DFT results

According to r2SCAN+rVV10 on rescaled r2SCAN geometries, nitrogen trapped by the titanium vacancy in cubic CTi (space group Fm3̄m) (N coordinated to 5 Ti, host C in off-lattice positions) (remark: not checked against measurements; the lowest interstitial has a host atom off its site, which may take a high barrier to reach; in the undisturbed crystal it would dissolve less, bind to vacancies much more strongly and perhaps move faster; the lone vacancy reconstructs, with host C displaced off the lattice sites) has a binding energy of interstitial N to the vacancy (positive if they attract, without zero-point energy) of 3.52 eV and a binding energy of interstitial N to the vacancy (positive if they attract, with zero-point energy from r2SCAN) of 3.52 eV.